First-principles data

Q: What does r²SCAN+rVV10 give for a surface Al atom (bonded to 8 Al, and to C of the adsorbate; 0.2 Å above the adsorbate-free surface's top heavy atom; one of 2 alike) beside the adsorbed product of the step Me* → CH2* + H* (earlier: Me is adsorbed alone) on bare Al(111) (coverage 0.91 per nm²) (remark: the product may have lower forms)?
A: The shortest Al–Al bond length is 2.74 Å, the longest Al-Al bond distance is 2.97 Å and the r(Al_surf–C_ads) is 2.00 Å.